First-principles data

r2SCAN+rVV10 predicts that w-ZnO with 2.08% Sn and 2.08% compensating vacancies on the cation sublattice (σ = 0, single SQS configuration, Zn46SnO48) (remark: not checked against measurements) has a static relative permittivity ε_r normal to c at constant strain of 8.95 and a static relative permittivity ε_r along c at constant strain of 9.99. PBEsol predicts that wurtzite AlN with Ga on 4.17% of the cation sites and Gd on 4.17% of the cation sites (stress-free, one quasi-random Al44Ga2Gd2N48 cell) has a static relative permittivity ε_r normal to c at constant strain of 8.76 and a static relative permittivity ε_r along c at constant strain of 10.35. HSE06 predicts that (Be, Ge)-codoped w-GaN with Be on 25% and Ge on 25% of cation sites (σ = 0, single SQS configuration, Ga24Be12Ge12N48) (remark: not checked against measurements) has a static relative permittivity ε_r normal to c at constant strain of 9.85 and a static relative permittivity ε_r along c at constant strain of 10.76.